Calculated properties

compound; space group; system; functional; magnetic moment [μB per atom]
Ni2Co3Pd; P-6m2; -1.5% biaxial strain in the (11-20) plane; DFT (PBEsol); 1.14